Task: estimate the HSE06 on r2SCAN geometries result for a Zn atom (bonded to 4 O at 1.88 to 2.20 Å) in InGaZnO4 in the amorphous phase (defect-free, melt-quenched sample 5) (remark: such values missed their lab check; a learned potential made the glass).
Answer: quadrupole coupling C_Q of ⁶⁷Zn 33.7 MHz